Calculated properties

1. ZrSeTe (P3m1, trigonal), Se_i×, 27-atom cell, from the pure elements: PBE+D3(BJ) energy of formation 1.68 eV
2. Ru2B3 (P6_3/mmc, hexagonal), Ru_B× (6-fold site), 40-atom cell, B-rich: LDA energy of formation 8.23 eV